Computed values

At the PET-OMat-S (machine-learned potential) level, LiTiPtIn (F-43m) shows an arithmetic mean of the Voigt and Reuss shear moduli of 55.46 GPa, a VRH-averaged elastic modulus E of 144.3 GPa, an elastic stiffness c11 of 161.8 GPa, an elastic stiffness c12 of 100.2 GPa, an elastic stiffness c44 of 82.16 GPa and a Poisson's ratio (Voigt–Reuss–Hill average) of 0.301.
At the PBEsol level, LiTe (P-1) shows a wavenumber of the lowest-lying optical phonon at the Brillouin zone centre (negative if imaginary) of 67.66 cm⁻¹.
At the PBEsol level, tetragonal BaCaF4 (I4_1/amd) shows a me* of 0.51 mₑ.
According to HSE06, tetragonal Ca2La4PdPt5 (I4/mmm) has an E_f of -1.07 eV per atom.
According to HSE06, HfMgB4 (P6/mmm) (1 + 1 superlattice) has an average DOS within approximately ±0.4 eV of the Fermi level of 0.110 states/eV per atom.
At the LDA level, tetragonal Sn2CuIn (P4/mmm) shows a V/N of 21.3 Å3/atom.
According to HSE06, orthorhombic Li2PtO2 (Immm) has a theoretical lowest direct bandgap of 3.763 eV.
At the r2SCAN level, tetragonal La2RuSe (P4/mmm) shows a V/N of 26.9 Å3/atom.
According to r2SCAN, trigonal SrCo2P2 (P3_221) has a wavenumber of the lowest-lying optical phonon at the Brillouin zone centre (negative if imaginary) of 118.3 cm⁻¹.
At the r2SCAN level, cubic ZrO (Fm-3m) (same cell size and shape as ZrC) shows an average DOS within approximately ±0.2 eV of the Fermi level of 0.532 states/eV per atom and an average Fermi velocity of 6.932 10⁵ m/s.
At the PBEsol level, V2Ru3Zn (P4/mmm) (-0.8% uniaxial strain along [001]) shows a V/N of 13.1 Å3/atom.
According to PBEsol, hexagonal CaAlPO (P6_3mc) has a Debye temperature from elastic constants of 531.7 K.